Simulation summary

| compound | case | theory | remark | initial-state O 1s binding-energy shift (relative to its element's mean in the defect-free film) [eV] | initial-state O 1s binding-energy shift (relative to the same atom without the defect) [eV] |
|---|---|---|---|---|---|
| low-density amorphous structure of InGaZnO4 at 5.53 grams per cubic centimetre | O atom (bonded to 2 In, 1 Ga and 1 Zn; 3.29 Å from the defect) at interstitial H (charge -1; as a hydroxyl; nearest metals Ga at 2.2 Å, Zn at 2.4 Å, In at 2.7 Å, Ga at 2.8 Å and Zn at 2.9 Å) | r2SCAN meta-GGA | not checked against measurements; a learned potential made the glass; metals trap two of the electrons, and in HSE06 such forms are almost never as stable as charge +1; includes a lasting rearrangement of the glass; without the cell's charged background, about 0.2 eV higher per unit of positive charge; with the core hole its sign may differ | 0.51 | 0.26 |